Simulation summary

crystal, space group, case, theory, "distance from Be to its nearest atom (in the bulk, charge -1) [Å]", "Löwdin charge of Be (in the bulk, charge -1) [e]"
InP, F-43m, "Be on In's site at the In core of the 90° Shockley partial, Burgers vector 1/6⟨112⟩, line along ⟨110⟩, glide plane (111), core structure: glide set, with the double-period reconstruction, one defect per 16.7 Å of line", r²SCAN, 2.26, 1.37